Simulation summary

Within PBE, LaLuO<sub>3</sub> (lanthanum lutetium oxide) [P3m1, trigonal] (remark: doubtful) is found to have a hole mass (harmonic mean over directions) of 1.176 m_e.

LiCuS (lithium copper sulfide) [P6<sub>3</sub>/mmc, hexagonal] ((0001)-plane biaxial strain: +3%, cell clamped out of plane) was studied in LDA (VWN), where its hole mass (harmonic mean over directions) equals 0.216 m_e.

Within WC, cubic perovskite RbPbBr<sub>3</sub> is found to have a hole mass (harmonic mean over directions) of 0.130 m_e.

Within PBE, Pb<sub>4</sub>SSe<sub>2</sub>Te [R3m, rhombohedral] ((0001)-plane biaxial strain: +1%, cell clamped out of plane) (remark: doubtful) is found to have a hole mass (harmonic mean over directions) of 0.150 m_e.